Task: estimate the r2SCAN result for Li3Ti4O8 (R-3m).
Answer: crystal density 3.88 g cm⁻³, energy relative to competing phases 50 meV per atom, cohesive energy (E$_{coh}$) 6.01 eV atom⁻¹ and DOS at the Fermi level 0.08 per eV per atom

Q: What does r2SCAN give for Pd$_{8}$O$_{4}$BrCl$_{7}$ (P1)?
A: The crystal density is 5.13 g cm⁻³, the energy relative to competing phases is 28 meV per atom and the cohesive energy (E$_{coh}$) is 3.32 eV atom⁻¹.

Q: What does r2SCAN give for HfTa$_{2}$Nb$_{5}$ (P4/mmm)?
A: The crystal density is 11.25 g cm⁻³, the energy relative to competing phases is 42 meV per atom, the cohesive energy (E$_{coh}$) is 6.77 eV atom⁻¹ and the DOS at the Fermi level is 1.59 per eV per atom.

Q: What does r2SCAN give for CoO$_{4}$Ta (P$\bar{4}$2$_{1}$m)?
A: The crystal density is 8.25 g cm⁻³, the energy relative to competing phases is 48 meV per atom and the cohesive energy (E$_{coh}$) is 6.31 eV atom⁻¹.

Q: What does rev-vdW-DF2 give for WMoTe$_{2}$Se$_{2}$ (P$\bar{6}$m2)?
A: The crystal density is 8.38 g cm⁻³ and the energy relative to competing phases is 30 meV per atom.

Q: What does r2SCAN+rVV10 give for Mg$_{3}$ZnO$_{2}$(NO$_{3}$)(OH)$_{3}$ (P2$_{1}$)?
A: The crystal density is 3.12 g cm⁻³, the energy relative to competing phases is 31 meV per atom and the cohesive energy (E$_{coh}$) is 4.35 eV atom⁻¹.

Task: estimate the r2SCAN+U result for Mg$_{2}$VO$_{4}$ (I4$_{1}$/amd).
Answer: crystal density 3.76 g cm⁻³ and energy relative to competing phases 43 meV per atom
In experiments on Mg2VO4 (spinel, Fd-3m), the density is 3.66 g/cm³ (X-ray density).

Q: What does r2SCAN give for RbCo5S8 (C2/m)?
A: The crystal density is 4.62 g cm⁻³, the energy relative to competing phases is 15 meV per atom and the cohesive energy (E$_{coh}$) is 4.03 eV atom⁻¹.

Q: What does r2SCAN+rVV10 give for Hg3MoO4 (C2/c)?
A: The crystal density is 8.57 g cm⁻³, the energy relative to competing phases is 54 meV per atom and the cohesive energy (E$_{coh}$) is 3.62 eV atom⁻¹.

Q: What does r2SCAN give for PdSi12As6 (R-3)?
A: The crystal density is 3.65 g cm⁻³ and the cohesive energy (E$_{coh}$) is 4.09 eV atom⁻¹.

Task: estimate the r2SCAN result for Cd$_{4}$ZnGe$_{2}$Te$_{7}$ (P3m1).
Answer: crystal density 5.75 g cm⁻³, energy relative to competing phases 53 meV per atom and cohesive energy (E$_{coh}$) 2.47 eV atom⁻¹

Task: estimate the BEEF-vdW result for BaRe$_{2}$Os$_{4}$B$_{2}$ (I4/mmm).
Answer: crystal density 14.24 g cm⁻³, energy relative to competing phases 162 meV per atom and DOS at the Fermi level 0.64 per eV per atom

Q: What does PBEsol give for ReBe$_{3}$ (Pm$\bar{3}$m)?
A: The crystal density is 9.31 g cm⁻³, the energy relative to competing phases is 144 meV per atom and the DOS at the Fermi level is 0.38 per eV per atom.

Q: What does r2SCAN+D4 give for TaW$_{2}$B$_{3}$ (Cmcm)?
A: The crystal density is 15.25 g cm⁻³, the energy relative to competing phases is 6 meV per atom and the DOS at the Fermi level is 0.33 per eV per atom.

Q: What does PBEsol give for Ti$_{3}$Cr$_{4}$C$_{7}$ (R$\bar{3}$m)?
A: The crystal density is 5.86 g cm⁻³, the energy relative to competing phases is 70 meV per atom and the DOS at the Fermi level is 0.39 per eV per atom.

Task: estimate the r2SCAN result for DyAlB4 (Cmmm).
Answer: crystal density 6.35 g cm⁻³, energy relative to competing phases 11 meV per atom and DOS at the Fermi level 0.11 per eV per atom

Q: What does r2SCAN+rVV10 give for Ca$_{2}$(O$_{2}$)F$_{2}$ (P$\bar{3}$m1)?
A: The crystal density is 3.08 g cm⁻³, the energy relative to competing phases is 100 meV per atom and the cohesive energy (E$_{coh}$) is 5.14 eV atom⁻¹.

Task: estimate the r2SCAN result for CoNiSi4 (I41/amd).
Answer: crystal density 5.04 g cm⁻³, cohesive energy (E$_{coh}$) 5.09 eV atom⁻¹ and DOS at the Fermi level 0.169 per eV per atom

Q: What does r2SCAN give for LaGeAsO$_{6}$ (P$\bar{6}$c2)?
A: The crystal density is 5.75 g cm⁻³ and the cohesive energy (E$_{coh}$) is 5.39 eV atom⁻¹.

Task: estimate the r2SCAN result for KNa$_{4}$Ca$_{4}$(AsO$_{4}$)$_{4}$F (I$\bar{4}$).
Answer: crystal density 3.59 g cm⁻³, energy relative to competing phases 15 meV per atom and cohesive energy (E$_{coh}$) 4.70 eV atom⁻¹

Task: estimate the r2SCAN+rVV10 result for Al$_{4}$GeSiTe$_{2}$ (I$\bar{4}$2m).
Answer: crystal density 3.66 g cm⁻³ and cohesive energy (E$_{coh}$) 3.81 eV atom⁻¹

Task: estimate the r2SCAN+U result for Cs$_{2}$KNi$_{3}$O$_{6}$ (P6/mmm).
Answer: crystal density 4.38 g cm⁻³ and energy relative to competing phases 70 meV per atom

Task: estimate the r2SCAN+rVV10 result for CuGaGe$_{2}$P$_{4}$ (Pmm2).
Answer: crystal density 4.34 g cm⁻³, cohesive energy (E$_{coh}$) 3.89 eV atom⁻¹ and DOS at the Fermi level 0.049 per eV per atom

Q: What does r2SCAN give for Pd$_{3}$S (Cmcm)?
A: The crystal density is 9.24 g cm⁻³, the energy relative to competing phases is -5 meV per atom, the cohesive energy (E$_{coh}$) is 4.08 eV atom⁻¹ and the DOS at the Fermi level is 0.25 per eV per atom.
Experimentally, Pd3S (Ama2) has a density of 9.57 g/cm³ (single crystal, calculated from measured cell, X-ray).